Computed values

monoclinic HfO2 (P21/c), F on O's site next to Sc on Hf's site, charge +1, spin 1/2, on the O site with 3 Hf at a mean 2.08 Å, about C1 symmetry, nucleus: Hf with 7 O at 2.04 to 2.23 Å, 2.17 Å from the atom with the most spin
functional: r²SCAN on HSE06 geometries
remark: the isotropic part lacks core polarization
Hf-177 isotropic HFCC: -16.8 MHz
dipolar ¹⁷⁷Hf hyperfine coupling constant T (A∥ = a_iso + 2T): -0.60 MHz